DFT results

DFT-LDA predicts that an isolated sheet of TaSe2 (P-6m2, no. 187) (4 monolayers) has an electronic density of states near the Fermi level (within about 0.2 eV) of 0.828 states/eV per atom. DFT (PBEsol) predicts that the (110) surface of Ti3Zn2Ga (P4/mmm) (7.9 Å film) has an electronic density of states near the Fermi level (within about 0.2 eV) of 1.210 states/eV per atom.